Calculated properties

[r2SCAN+rVV10] Si(nPr)(OMe)3 adsorbed on hydroxylated monoclinic ZrO2(-111), with 4.5 bridging OH per nm², 0.75 intact molecules per nm² (remark: a bond of the surface opens): shortest O_ads–Zr_surf bond distance = 2.26 Å, shortest Si_ads–O_surf bond distance = 1.73 Å, smallest H-acceptor separation among surface-donated O-H···O hydrogen bonds = 1.87 Å, largest change in Si-O bond length on adsorption = 0.197 Å, largest change in Si-C bond length on adsorption = 0.049 Å, largest change in C-O bond length on adsorption = 0.012 Å